- Sr2Pt2Ag (space group Immm, #71): r2SCAN average volume per atom 24.0 Å3/atom
- LaNiPdSbAs (space group P4/nmm, #129): r2SCAN CIELAB lightness 74, colour parameter a* 0.00, b* 3, CIELAB chroma 3
- Ca2ZnAl (space group P4/mmm, #123): r2SCAN interband contribution to ε_2 at 3 eV 7.7, interband contribution to ε_2 at 5 eV 4.4
- Y6GeAs2Se3 (space group C2/m, #12): r2SCAN C46 -8.3 GPa
- Nd2Al3Ge4 (space group Cmce, #64): r2SCAN optical dielectric constant (real part, 633 nm) 1.3, ε_2 at 633 nm 35
- Eu2Ge2Se5 (space group P2_1/c, #14): r2SCAN+rVV10 Eu 5d orbital occupancy per atom 1.3, Eu 4f orbital occupancy per atom 6.9, barycentre of the filled part of the Eu 4f band referenced to the valence band edge E_v -0.10 eV, Ge 4s orbital occupancy per atom 1.3, barycentre of the filled part of the Ge 4s band referenced to the valence band edge E_v -10.30 eV, Ge 4p orbital occupancy per atom 2.3
- Y5Pd4Zn (space group P4/mmm, #123): r2SCAN CIELAB lightness 75, colour parameter a* 3, b* 17, CIELAB chroma 17
- Sc3RhIn2 (space group Cmmm, #65): r2SCAN average volume per atom 20.5 Å3/atom